{"formula": "gaseous PH2Me", "case": "name: methylphosphine", "xc": "CCSD(T)//ωB97X-D3(BJ)", "remark": "not checked against measurements", "first adiabatic ionization energy [eV]": 8.97}
{"formula": "wurtzite Al₀.₆₇Sc₀.₃₃N alloyed with Mg and Hf at 2.08% and 2.08% of the cation sites, respectively", "case": "fully relaxed, single Al₃₀Sc₁₆HfMgN₄₈ SQS", "xc": "PBEsol", "open-circuit longitudinal sound velocity along the c axis [km s⁻¹]": 8.12}
{"formula": "Si₀.₅Ge₀.₅(100)-(2×1), with one H on each dimer atom", "case": "etch step (*Ge)2(*SiH)GeH + Cl2(g) → (*Ge)(*SiH)GeHCl + *GeCl (Cl2 breaking the Ge-Ge back bond), surface area of 1.22 nm² per cell", "xc": "HSE06-D3(BJ)//r²SCAN+rVV10", "remark": "not checked against measurements; one random arrangement of the alloy", "adsorption energy before reaction (negative if bound) [eV]": -0.30, "ΔE from the separated reactants to the product [eV]": -1.79}
{"formula": "H loss from SiH₂I₂* to give SiHI₂* and H* on the Si-terminated (111) facet of CoSi₂ already carrying 16.1 Si adatoms per nm²", "case": "in-plane cell area 1.12 nm²", "xc": "optB88-vdW//rev-vdW-DF2", "remark": "not checked against measurements", "reaction energy at infinite separation of the adsorbed species [eV]": -0.86}
{"formula": "Si(110), with one H on each top Si atom, after replacing 7.2 H per nm² by Cl", "case": "removal of one surface atom as SiCl4(g), 1.25 nm² cell", "xc": "RPBE//r²SCAN+rVV10", "remark": "not checked against measurements; an upper bound", "lowest removal energy found among the sites, with any ligands supplied by the surface [eV]": 2.01}
{"formula": "interstitial O in amorphous In-Ga oxide (In:Ga = 3:1)", "case": "at a site where it rests at charge 0 as a peroxide ion, with O bonded to Ga at 1.90 Å, In at 2.24 Å, In at 2.45 Å, and O bonded to In at 2.18 Å, In at 2.28 Å", "xc": "HSE06 (relaxed in HSE06)", "remark": "a learned potential made the glass; not checked against measurements, and a related check on crystals missed; the RPA puts such levels lower in energy; one site in one model", "transition level ε(0/2−) measured down from the CBM [eV]": 0.61}
{"formula": "Si2ON2", "sg": "Cmc21", "case": "Hf on Si's site", "xc": "r²SCAN with HSE06 band edges", "remark": "such peaks were too low in GaN", "peak emission energy Eem for hole capture at charge -2 (if radiative) [eV]": 2.74}
{"formula": "amorphous InGaZnO₄ quenched at 270 K/ps", "case": "O atom (bonded to 1 In, 1 Ga and 2 Zn; 3.72 Å from the defect) at interstitial H (charge +1; as a hydroxyl; nearest metals Zn at 2.4 Å, Zn at 2.5 Å, Zn at 2.6 Å, Ga at 2.6 Å and In at 2.6 Å)", "xc": "LAK on r²SCAN geometries", "remark": "such values missed their lab check; a learned potential made the glass", "¹⁷O quadrupole coupling constant (C_Q) [MHz]": 2.70}
{"formula": "gas-phase reaction SnH2(NH2Me) → SnH2 + MeNH2", "xc": "r²SCAN-D4//PBE0-D3(BJ)", "remark": "not checked against measurements", "bond dissociation enthalpy (BDE) at 298 K [kJ/mol]": 104.5}
{"formula": "beta-silicon carbide", "case": "substitutional phosphorus impurity at the silicon site, 3C host, Td-symmetric defect in charge state +1", "xc": "RPBE at r²SCAN's lattice", "interatomic distance d_P–C from the defect P, averaged over 4 adjacent C atoms [Å]": 1.824}
{"formula": "a-Al₂O₃ with an OH site density of 7.2 sites/nm²", "case": "reaction O-H* + Mo(MeCp)(CO)2(NO) → O-Mo(CO)2(NO)* + MeCpH (Mo(MeCp)(CO)2(NO) = dicarbonyl(methylcyclopentadienyl)(nitrosyl)molybdenum) at a full inhibitor layer of (dimethylamino)trimethylsilane (bound by SiMe3(NMe2) + H* → SiC3H9* + C2H7N; 2.7 per nm²), less one molecule per cell,, at a gas pressure of 10 Pa, in a 1.11 nm² simulation cell", "xc": "transition-state theory on rev-vdW-DF2//r²SCAN+rVV10", "remark": "not checked against measurements; an unconfirmed saddle; one patch of a glass that a learned potential made; the slab has a lower form; with estimated vibrations", "log10 k_fwd (k_fwd in s⁻¹, adsorbed reactant) at 250 °C": -1.8}
{"formula": "amorphous MoO3 with 4.1 OH per nm² (a model of molybdenum's native oxide)", "case": "reaction O-H* + butanal → O-(butanal·H)*, 1.46 nm² cell, gas at 10 Pa", "xc": "transition-state theory on ωB97M-V//r²SCAN+rVV10", "remark": "r2SCAN+rVV10 missed its lab check on sticking probabilities; an upper limit; from a constrained structure, not a true saddle; one patch of a glass that a learned potential made; the product can fall back, so it assumes a further step that takes 1 s; with estimated vibrations", "log10 of the net rate per site in s⁻¹ at 150 °C, ignoring competing reactions": -3.5, "log10 of the net rate per site in s⁻¹ at 250 °C, ignoring competing reactions": -5.6, "log10 of the net rate per site in s⁻¹ at 350 °C, ignoring competing reactions": -7.1, "log10 of the net rate per site in s⁻¹ at 450 °C, ignoring competing reactions": -8.1}
{"formula": "gas-phase dissociative electron attachment e⁻ + Ta(NEt2)2 → Ta(NEt2)⁻ + NEt2", "xc": "r²SCAN-D4//ωB97X-D3(BJ)", "remark": "not checked against measurements", "thermodynamic energy threshold E_thr at 0 K [eV]": 3.63}
{"formula": "gas-phase reaction ZnH → Zn + H", "xc": "ωB97M(2)//PBE0-D3(BJ)", "bond dissociation enthalpy (BDE) at 298 K [kJ/mol]": 91.7}
{"formula": "amorphous SiO2 with 4.1 OH per nm²", "case": "reaction O-H* + Mo(NMe2)4 → O-Mo(NMe2)3* + HNMe2 (Mo(NMe2)4 = tetrakis(dimethylamido)molybdenum), 1.45 nm² cell, gas at 10 Pa", "xc": "transition-state theory on r²SCAN+rVV10", "remark": "this method missed its lab check on sticking probabilities; a structure isn't fully relaxed; an upper limit; no saddle was found; one patch of a glass that a learned potential made; the slab has a lower form", "log10 of the net rate per site in s⁻¹ at 150 °C, ignoring competing reactions": 4.2, "log10 of the net rate per site in s⁻¹ at 250 °C, ignoring competing reactions": 4.1, "log10 of the net rate per site in s⁻¹ at 350 °C, ignoring competing reactions": 4.1, "log10 of the net rate per site in s⁻¹ at 450 °C, ignoring competing reactions": 4.1}
{"formula": "gaseous SnH2F2", "case": "name: difluorodihydridotin", "xc": "r²SCAN-D4//ωB97X-D3(BJ)", "remark": "not checked against measurements", "first vertical ionization energy [eV]": 11.93, "first adiabatic ionization energy [eV]": 11.50, "AEA [eV]": 0.98, "anion VDE [eV]": 2.77}